First-principles data

DFT-r2SCAN gives Hg3BeS2Se2 [Cmm2, No. 35] an onset of strong absorption (10 per μm) of 2.068 eV, a reflectance at 589 nm of 30.79 %, a refractive index at 589 nm of 3.410, a refractive index at 193 nm of 1.972 and an extinction coefficient at 193 nm of 1.441.